Computed values

Task: estimate the r2SCAN+rVV10 result for PbSiSe3 (space group C2/m).
Answer: nearest neighbours (Si–Se) 2.22 Å and nearest neighbours (Pb–Se) 2.90 Å

Task: estimate the DFT (r2SCAN) result for intermetallic Ti$_{3}$Nb$_{2}$Ga (space group P-3m1).
Answer: nearest neighbours (Ti–Nb) 2.73 Å and nearest neighbours (Ti–Ga) 2.79 Å

Q: What does DFT (r2SCAN) give for intermetallic Mg$_{2}$AuGa$_{2}$ (space group C2/m)?
A: The nearest neighbours (Ga–Ga) is 2.51 Å, the nearest neighbours (Au–Ga) is 2.59 Å, the nearest neighbours (Mg–Ga) is 2.73 Å and the nearest neighbours (Mg–Au) is 2.79 Å.

Q: What does r2SCAN+U give for Cr$_{3}$W(PO$_{4}$)$_{6}$ (space group P1)?
A: The nearest neighbours (P–O) is 1.50 Å, the nearest neighbours (Cr–O) is 1.83 Å and the nearest neighbours (W–O) is 1.88 Å.

Task: estimate the DFT (r2SCAN) result for intermetallic Sc$_{2}$Pt$_{2}$Ga (space group C2/c).
Answer: nearest neighbours (Pt–Ga) 2.56 Å and nearest neighbours (Sc–Pt) 2.78 Å

Task: estimate the DFT (r2SCAN) result for CaLa2Pd4Ga2 (space group C2/m).
Answer: nearest neighbours (Pd–Ga) 2.55 Å, nearest neighbours (La–Pd) 2.91 Å and nearest neighbours (Ca–Pd) 3.02 Å

Task: estimate the DFT (r2SCAN) result for intermetallic Ca$_{2}$CuAg$_{3}$ (space group Fmmm).
Answer: nearest neighbours (Cu–Ag) 2.56 Å and nearest neighbours (Ca–Ag) 3.19 Å

Q: What does r2SCAN+rVV10 give for C4H4O2 (space group P-1)?
A: The nearest neighbours (H–O) is 1.02 Å, the nearest neighbours (C–H) is 1.09 Å, the nearest neighbours (C–C) is 1.21 Å and the nearest neighbours (C–O) is 1.24 Å.

Task: estimate the r2SCAN+rVV10 result for thallium praseodymium hafnium sulfide (Tl$_{3}$Pr$_{3}$HfS$_{8}$) (space group R-3m).
Answer: nearest neighbours (Hf–S) 2.59 Å, nearest neighbours (Pr–S) 2.83 Å and nearest neighbours (Tl–S) 3.20 Å

Task: estimate the DFT (r2SCAN) result for Mg4RhBi (space group C2/c).
Answer: nearest neighbours (Mg–Rh) 2.61 Å and nearest neighbours (Mg–Bi) 3.01 Å

Q: What does r2SCAN+rVV10 give for barium gallium antimonide (Ba$_{2}$GaSb$_{2}$) (space group C2/m)?
A: The nearest neighbours (Ga–Sb) is 2.65 Å, the nearest neighbours (Ba–Ga) is 3.37 Å and the nearest neighbours (Ba–Sb) is 3.54 Å.

Task: estimate the DFT (r2SCAN) result for intermetallic ScTi$_{3}$ (space group P6$_{3}$/mmc).
Answer: nearest neighbours (Ti–Ti) 2.90 Å and nearest neighbours (Sc–Ti) 2.97 Å